Computed values

formula & case & theory & remark & log10 of the surface reaction rate constant relative to the adsorbed state, k in s⁻¹, T = 250 °C \\
\hline
SiO$_2$ (amorphous, dried, strained exposed Si, 1.4 free OH/nm²) & reaction Ge2H6 → GeH3* + GeH3* (opening one of the surface's Si-O bonds), 1.45 nm² surface unit cell, gas-phase pressure of 10 Pa & transition-state theory on ωB97M-V//r2SCAN+rVV10 & r2SCAN+rVV10 missed its lab check on sticking probabilities; one patch of a glass that a learned potential made; the slab has a lower form; with estimated vibrations & -2.5 \\